Calculated properties

crystal, symmetry, case, method, remark, result
Ni7Lu3B2, "P6_3/mmc, #194", relaxed using the r2SCAN functional, LAK, -, areal ballistic conductance for transport normal to the (0001) plane 0.531 ×10¹⁵ S/m²; areal ballistic conductance for transport normal to the (10-10) plane 0.327 ×10¹⁵ S/m²; areal ballistic conductance for transport normal to the (11-20) plane 0.332 ×10¹⁵ S/m²; areal ballistic conductance for transport normal to the (10-11) plane 0.364 ×10¹⁵ S/m²
AlCuPt2, "P4/mmm, #123", relaxed using the r2SCAN functional, r2SCAN, -, areal ballistic conductance for transport normal to the (001) plane 0.430 ×10¹⁵ S/m²; areal ballistic conductance for transport normal to the (100) plane 0.339 ×10¹⁵ S/m²; areal ballistic conductance for transport normal to the (110) plane 0.331 ×10¹⁵ S/m²; areal ballistic conductance for transport normal to the (101) plane 0.405 ×10¹⁵ S/m²; areal ballistic conductance for transport normal to the (111) plane 0.382 ×10¹⁵ S/m²
LaAu, Pnma, "r2SCAN structure, axes b < c < a", r2SCAN, -, areal ballistic conductance for transport normal to the (001) plane 0.340 ×10¹⁵ S/m²; areal ballistic conductance for transport normal to the (100) plane 0.300 ×10¹⁵ S/m²; areal ballistic conductance for transport normal to the (010) plane 0.282 ×10¹⁵ S/m²; areal ballistic conductance for transport normal to the (110) plane 0.294 ×10¹⁵ S/m²; areal ballistic conductance for transport normal to the (101) plane 0.343 ×10¹⁵ S/m²; areal ballistic conductance for transport normal to the (011) plane 0.304 ×10¹⁵ S/m²
YRh5, P6/mmm, -, r2SCAN, not checked against measurements; the lattice has imaginary phonons at 295 K in one or more functionals, areal ballistic conductance for transport normal to the (0001) plane 1.16 ×10¹⁵ S/m²; areal ballistic conductance for transport normal to the (10-10) plane 0.869 ×10¹⁵ S/m²; areal ballistic conductance for transport normal to the (11-20) plane 0.906 ×10¹⁵ S/m²; areal ballistic conductance for transport normal to the (10-11) plane 1.12 ×10¹⁵ S/m²; orientation-averaged ballistic conductance per unit area 1.04 ×10¹⁵ S/m²
Rh3La4, "I-43d, #220", relaxed using the r2SCAN functional, HSE06, -, areal ballistic conductance for transport normal to the (001) plane 0.293 ×10¹⁵ S/m²; areal ballistic conductance for transport normal to the (110) plane 0.295 ×10¹⁵ S/m²; areal ballistic conductance for transport normal to the (111) plane 0.287 ×10¹⁵ S/m²
Y5Ge4, "Cmce, #64", "structure optimized with r2SCAN, axes chosen so that a > c > b", r2SCAN with spin–orbit coupling, -, areal ballistic conductance for transport normal to the (001) plane 0.259 ×10¹⁵ S/m²; areal ballistic conductance for transport normal to the (100) plane 0.0594 ×10¹⁵ S/m²; areal ballistic conductance for transport normal to the (010) plane 0.252 ×10¹⁵ S/m²; areal ballistic conductance for transport normal to the (110) plane 0.225 ×10¹⁵ S/m²; areal ballistic conductance for transport normal to the (101) plane 0.234 ×10¹⁵ S/m²; areal ballistic conductance for transport normal to the (011) plane 0.265 ×10¹⁵ S/m²
Sn4Li5Na, "R3m, #160", relaxed using the r2SCAN functional, LAK, -, areal ballistic conductance for transport normal to the (0001) plane 0.184 ×10¹⁵ S/m²; areal ballistic conductance for transport normal to the (10-10) plane 0.212 ×10¹⁵ S/m²; areal ballistic conductance for transport normal to the (11-20) plane 0.214 ×10¹⁵ S/m²; areal ballistic conductance for transport normal to the (10-11) plane 0.209 ×10¹⁵ S/m²
PdYSi, "Pmmn, #59", "relaxed using the r2SCAN functional, a the shortest axis and b the longest", LAK, -, areal ballistic conductance for transport normal to the (001) plane 0.199 ×10¹⁵ S/m²; areal ballistic conductance for transport normal to the (100) plane 0.383 ×10¹⁵ S/m²; areal ballistic conductance for transport normal to the (010) plane 0.268 ×10¹⁵ S/m²; areal ballistic conductance for transport normal to the (110) plane 0.370 ×10¹⁵ S/m²; areal ballistic conductance for transport normal to the (101) plane 0.345 ×10¹⁵ S/m²; areal ballistic conductance for transport normal to the (011) plane 0.238 ×10¹⁵ S/m²
Ni4HfP2, "P4_2/mnm, #136", relaxed using the r2SCAN functional, LAK, -, areal ballistic conductance for transport normal to the (001) plane 0.666 ×10¹⁵ S/m²; areal ballistic conductance for transport normal to the (100) plane 0.600 ×10¹⁵ S/m²; areal ballistic conductance for transport normal to the (110) plane 0.622 ×10¹⁵ S/m²; areal ballistic conductance for transport normal to the (101) plane 0.652 ×10¹⁵ S/m²; areal ballistic conductance for transport normal to the (111) plane 0.640 ×10¹⁵ S/m²
WGe2, "Pnma, #62", "r²SCAN geometry, b < a < c setting", r2SCAN, -, areal ballistic conductance for transport normal to the (001) plane 0.0947 ×10¹⁵ S/m²; areal ballistic conductance for transport normal to the (100) plane 0.0877 ×10¹⁵ S/m²; areal ballistic conductance for transport normal to the (010) plane 0.120 ×10¹⁵ S/m²; areal ballistic conductance for transport normal to the (110) plane 0.114 ×10¹⁵ S/m²; areal ballistic conductance for transport normal to the (101) plane 0.0960 ×10¹⁵ S/m²; areal ballistic conductance for transport normal to the (011) plane 0.118 ×10¹⁵ S/m²
RhLaSi3, "I4mm, #107", relaxed using the r2SCAN functional, r2SCAN, -, areal ballistic conductance for transport normal to the (001) plane 0.396 ×10¹⁵ S/m²; areal ballistic conductance for transport normal to the (100) plane 0.433 ×10¹⁵ S/m²; areal ballistic conductance for transport normal to the (110) plane 0.448 ×10¹⁵ S/m²; areal ballistic conductance for transport normal to the (101) plane 0.444 ×10¹⁵ S/m²; areal ballistic conductance for transport normal to the (111) plane 0.447 ×10¹⁵ S/m²
YNiGa2, Cmcm, "r2SCAN structure, axes a < c < b", PBEsol, -, areal ballistic conductance for transport normal to the (111) plane 0.490 ×10¹⁵ S/m²